First-principles data

Task: estimate the PBEsol result for Li$_2$CP$_2$ (I4/mmm, tetragonal).
Answer: crystal density 1.240 g/cm^3, average nearest-neighbour interatomic distance 2.017 angstrom, cell parameter a 4.871 angstrom, c lattice constant 9.914 angstrom and avg. 1NN shell distance (P site) 1.646 angstrom